Au2GeBi2 in P-1, (100) surface, slab thickness = 7.9 Å / MACE-MPA-0 (machine-learned potential) / surface formation energy: 0.34 J/m2
Mg3Y3PtPd2 in P31m, substitutional tin on the magnesium site, 1/9 substitution / LDA (remark: doubtful: it includes the strain energy of another functional's geometry) / substitution energy E_sub: -0.87 eV
ZrS2I2 in C2/m, neutral zirconium-on-sulfur antisite (site 1 of 2), 30-atom simulation cell, with respect to the elemental phases / rVV10 / E_form: 1.30 eV
Mg4SbAsN in Cmcm / r²SCAN / mean bond length at the As site for 9-fold coordination: 2.945 Å
YRu4P2 in P42/mnm, (001) surface, slab thickness = 5.6 Å / HSE06 / vacuum work function: 4.40 eV
CsB3H8 in Cmcm, neutral missing hydrogen atom (site 1 of 3), 72 atoms per supercell / PBEsol / computed largest E_g near the Fermi energy: 2.355 eV / computed E_gap (HOMO-LUMO): 0.594 eV
Hf2ZnC in R-3m / PET-MAD-S 1.6 (machine-learned potential) / minimum optical phonon frequency ω_min at the Γ point (imaginary modes negative): 103.2 cm-1
SnSSe in F-43m, (001) surface, slab thickness = 10.6 Å / r²SCAN / surface formation energy: 0.32 J/m2